{"compound": "NiSnF4", "space_group": "C2", "method": "r2SCAN+U+rVV10", "exfoliation energy [meV/Å²]": 33.9, "exfoliation energy [meV/atom]": 75, "exfoliation energy without relaxing the layer [meV/Å²]": 51.7}
{"compound": "Mn3Al2B2", "space_group": "Cmmm", "system": "(061) surface, outermost layer B, subsurface Mn", "method": "r²SCAN", "surface energy [J/m2]": 1.70}
{"compound": "AgPdRhO4", "space_group": "Imma", "system": "(001) surface, ending in 2 O over 2 Rh, from the bulk band edges", "method": "r²SCAN", "ionization potential [eV]": 5.25}
{"compound": "As1.5Ni0.5Se3", "space_group": "P21/c", "system": "random alloy", "method": "r2SCAN+rVV10", "remark": "The cell didn't keep the structure that is given, since its atoms moved up to 0.9 Å from their sites, so its values are those of a distorted form", "volume [Å³/atom]": 24.3}
{"compound": "Ti3Sn7O20", "space_group": "Cmmm", "system": "neutral oxygen vacancy defect, Wyckoff 4i, x = 0, y = 0.3, z = 0, oxygen-rich growth", "method": "r²SCAN", "unrelaxed formation energy [eV]": 4.96, "change of net moment [μB]": 0.0}
{"compound": "InVO4", "space_group": "Cmcm", "system": "V on In's site", "method": "r2SCAN with HSE06 band edges", "unpaired electrons (charge +2)": 0.00, "unpaired electrons (charge +1)": 1, "unpaired electrons (charge 0)": 2, "unpaired electrons (charge -1)": 3}
{"compound": "ZnO", "system": "helium hopping between interstitial positions, charge state 0", "method": "RPA+ on r2SCAN's orbitals", "remark": "this method missed its lab check", "migration barrier (along [0 0 1]) [eV]": 0.98}
{"compound": "Cd8Te7Se", "space_group": "F-43m", "method": "r2SCAN+rVV10", "energy above hull [meV/atom]": 7, "cohesive energy [eV/atom]": 2.46, "density [g/cm³]": 5.75, "formation energy with spin-orbit coupling [eV/atom]": -0.529}
{"compound": "CaAs2O6", "space_group": "P-31m", "system": "(10-10) surface, outermost layer half a layer of CaO2, subsurface As, from the bulk band edges", "method": "HSE", "electron affinity [eV]": 2.43}
{"compound": "CuC3N3H4Cl", "space_group": "P-1", "method": "r2SCAN+rVV10", "layer spacing in the crystal [Å]": 3.59, "shortest contact between layers [Å]": 2.55}
{"compound": "Sc4PdAg3", "space_group": "P4/mmm", "system": "neutral scandium vacancy defect, 2g (0, 0, 0.12), scandium-rich growth", "method": "r²SCAN", "unrelaxed formation energy [eV]": 2.39, "change of net moment [μB]": 0.0}
{"compound": "In2MoO6", "space_group": "P42/mnm", "system": "molybdenum-on-indium antisite, defect formation energy minimized over growth conditions", "method": "r2SCAN with HSE06 band edges", "remark": "further charges may be stable; Its formation energy is below zero at every Fermi level, so either the crystal takes up this defect in bulk, or a competing phase that would limit it isn't listed", "formation energy with Fermi level at valence band top (charge +3) [eV]": -7.72, "formation energy with Fermi level at valence band top (charge +2) [eV]": -5.89}
{"compound": "HfZrO4", "space_group": "Pc", "system": "interstitial hydrogen atom adjacent to a substitutional tantalum impurity at the hafnium site, ordered alloy", "method": "PBE0", "remark": "some electrons of Ta_Hf–H_i(-3) may be the host's own", "transition level above valence band (-2/-3) [eV]": 5.54}
{"compound": "pyrite-type MgTe2", "space_group": "Pa-3", "system": "interstitial H, in the growth that favours it most", "method": "r2SCAN+rVV10 with HSE06 band edges", "formation energy with Fermi level at valence band top (charge +1) [eV]": 1.16, "formation energy with Fermi level at valence band top (charge 0) [eV]": 2.14, "formation energy with Fermi level at valence band top (charge -1) [eV]": 2.79}
{"compound": "BaUO4", "space_group": "Pbcm", "system": "(010) surface, ending in 2 O over O, from the bulk band edges", "method": "r²SCAN", "electron affinity [eV]": 3.28}
{"compound": "La2N2Se", "space_group": "C2/c", "system": "(101) surface, outermost layer La, subsurface N2Se", "method": "r²SCAN", "surface energy [J/m2]": 0.65}